First-principles data

diamond cubic Si (Fd-3m), Tc substitutional, lowest-energy structure taken separately for each charge by HSE → E(1-/0) - E_VBM 0.46 eV, pressure coefficient of ε(0/-1) − E_V -9 meV/GPa, pressure coefficient of the energy separation from the (0/-1) level up to the CBM -8 meV/GPa; vs observed: Si (Fd-3m): defect level below the conduction band 0.07 eV (for Tc, acceptor)
(SH)_Se substitutional defect in an isolated InSe monolayer by r2SCAN+rVV10+SOC (remark: such values missed their lab check) → E(1-/1+) - E_VBM 1.38 eV, E_CBM - E(1-/1+) 0.67 eV, charge-state transition energy E(+1/-1) on the absolute vacuum scale -4.86 eV
cubic CeO₂, interstitial Cu by DD-RSH-CAM (remark: a lower state may be missing; less sure for a partly filled d or f shell; r2SCAN misplaces the host's 4f levels; a charge may not be stable; this method missed its lab check) → E(2+/3+) - E_VBM 0.24 eV, E_CBM - E(2+/3+) 4.89 eV
added Al atom in a-Na₂Si₂O₅, ground-state site in each structural model, averaged over models by HSE06 on r2SCAN geometries (remark: not checked against measurements; a learned potential made the glass; charge or spin leaves the guest in some cells; an electronic state is unsure) → E(0/1+) - E_VBM 4.66 eV
rutile TiO₂, interstitial Pd by r2SCAN with HSE06 band edges (remark: a lower state may be missing; less sure for a partly filled d or f shell; the host's gap is unsure) → E(0/2+) - E_VBM 2.62 eV, E_CBM - E(0/2+) 0.75 eV
monoclinic Ga₂O₃, Ga-site Mn, lowest-energy structure taken separately for each charge by r²SCAN (remark: not checked against measurements) → E(1-/0) - E_VBM 2.87 eV, pressure coefficient of ε(0/-1) − E_V 36 meV/GPa, pressure coefficient of the energy separation from the (0/-1) level up to the CBM 9 meV/GPa
wurtzite CdSe, Se-site As by HSE (remark: spin-orbit coupling matters here, and is left out; not checked against measurements) → E(1-/0) - E_VBM 0.60 eV, E_CBM - E(1-/0) 0.98 eV; vs observed: CdSe (P63mc): defect level above the valence band 750 meV, or 0.75 eV (for As, acceptor)
substitutional Bi on the N site (Bi_N) in freestanding monolayer h-BN by rev-vdW-DF2 (remark: such values missed their lab check) → E(0/1+) - E_VBM -0.24 eV, charge-state transition energy E(+1/0) on the absolute vacuum scale -6.21 eV, E(1-/0) - E_VBM 4.42 eV, charge-state transition energy E(0/-1) on the absolute vacuum scale -1.55 eV
4H-SiC, interstitial Ti, μ_tot(q = +3) = 1 μB, μ_tot(q = +2) = 2 μB by HSE → E(2+/3+) - E_VBM 0.75 eV, E_CBM - E(2+/3+) 2.39 eV
intralayer Si interstitial in free-standing monolayer 2H-WSe₂ by rev-vdW-DF2 (remark: the same atoms are lower as another defect; such values missed their lab check) → E(0/1+) - E_VBM -0.16 eV, E_CBM - E(0/1+) 1.76 eV, charge-state transition energy E(+1/0) on the absolute vacuum scale -5.48 eV, E(1-/0) - E_VBM 1.98 eV, E_CBM - E(1-/0) -0.38 eV, charge-state transition energy E(0/-1) on the absolute vacuum scale -3.33 eV
CuAu-ordered GaAlAs2 (P-4m2), O on As's site, an ordered alloy by HSE (remark: this method missed its lab check) → E(1-/1+) - E_VBM 1.12 eV, E_CBM - E(1-/1+) 0.72 eV
monoclinic HfO₂, interstitial Co, lowest-energy structure taken separately for each charge by DD-r2SCAN (remark: not checked against measurements) → E(1+/2+) - E_VBM 3.46 eV, pressure coefficient of ε(+2/+1) − E_V 6 meV/GPa, pressure coefficient of the energy separation from the (+2/+1) level up to the CBM 2 meV/GPa